Calculated properties

ωB97X-D3(BJ) gives gaseous Si(CF3)F2 (name: difluoro(trifluoromethyl)silicon) a ZPVE of 0.544 eV, a lowest harmonic vibrational frequency of 48 cm^-1 and a max. harmonic vib. freq. of 1206 cm^-1.

DFT (PBEsol) predicts that wurtzite Al0.67Sc0.33N doped with 16.7% B on the cation sites (biaxially strained (+1%) (0001) film, single Al24Sc16B8N48 SQS, coherent polarization reversal through the layered hexagonal phase) (remark: the same calculation in r2SCAN+rVV10 missed its lab check; real films switch at far lower fields) has an intrinsic coercive field from the maximum slope of the switching path, forward of 24.6 MV/cm and an ideal coercive field from the steepest point of the switching energy profile, backward of 19.7 MV/cm.

transition-state theory on rev-vdW-DF2//r²SCAN+rVV10 predicts that the reaction MoO2Br2 → MoO2Br* + Br* at a full inhibitor layer of butanethiol (bound by BuSH → C4H9S* + ½ H2; 5.6 per nm²) on bare TiN(100) (1.78 nm² cell, gas at 10 Pa) (remark: not checked against measurements; from a constrained structure, not a true saddle; other bonds change too; the inhibitors move aside, over an unknown barrier; the reference layer relaxed to a lower form; the top may be a constrained point on the way into the layer; with estimated vibrations) has an Ea(from adsorbed state, 400 °C) in the Arrhenius rate law of 1.65 eV, a log10 of the surface reaction rate constant relative to the adsorbed state, k in s⁻¹, T = 400 °C of 0.3, a log10 of the rate constant of the reverse reaction in s⁻¹ at 400 °C of -1.7 and a log10 of the forward rate per site in s⁻¹ at 400 °C, ignoring the reverse reaction of -11.2.

r²SCAN with HSE06 band edges gives As on the O site in argutite (GeO2) (remark: a further charge may be stable; this method missed its lab check) a most positive stable charge of 5 e and a q_min (lowest stable charge state) of -1 e.

DD-PBE0 on HSE06 geometries gives Mg on the Al site in wurtzite AlN (charge 0, spin 1/2, about C3v symmetry, nucleus: Al with 4 N at 1.84 to 1.91 Å, 3.78 Å from the atom with the most spin, mean of 6 alike) (remark: the sign means little, as η is near 1) a ²⁷Al nuclear quadrupole coupling constant (NQCC) of -3.69 MHz.

hybrid DFT (HSE06) gives a near-interface Ga dangling bond backed by three N, Si3N4 on the polar faces of GaN (0.6 Å into the GaN from interface 1, the Ga face, (0001), of GaN against Si3N4, total charge 0, reaction: among the atoms of Ga-H + HF, a step that breaks Ga-H, Ga-F, Si-F and N-H and forms Ga-F and H-H) (remark: one path at one site in one model; not checked against measurements) a ΔE_rxn of 0.56 eV.

rev-vdW-DF2 with spin-orbit coupling predicts that an AbC BcA-stacked parallel PtS2 bilayer (sites labeled bottom to top, uppercase for anions and lowercase for cations) (remark: not checked against measurements) has a computed band-gap energy of 1.19 eV.

DFT (r2SCAN) predicts that S substituting for Ti at the coincidence interface of C54 TiSi2(001) with Si-terminated 3C-SiC(111) (substituting on the most compressed Ti site, one solute atom per 0.59 nm², matched at 3:7 surface cells, rotated by 10.7°, SiC strained by 1.6% and 1%, with a the shortest axis and c the longest) (remark: not checked against measurements; an idealized interface, with no sites tried inside the SiC; the solute relaxes over 1 Å off that site) has a segregation energy E_seg (zero: solute substituting in bulk TiSi2, negative: bound) of -0.71 eV.